[r2SCAN+rVV10] AcLaAs2 (R-3m, no. 166): valence-band separation Ev1 − Ev2 = 0.00 eV
[r2SCAN+rVV10] TlSb3S5 (P2_1/c, no. 14): thallium 6s occupation number per atom = 1.9, barycentre of the filled part of the Tl 6s band referenced to the valence band edge Ev = -3.92 eV, thallium 6p occupation number per atom = 1.0, antimony 5s occupation number per atom = 1.8, barycentre of the filled part of the Sb 5s band referenced to the valence band edge Ev = -8.14 eV, antimony 5p occupation number per atom = 2.4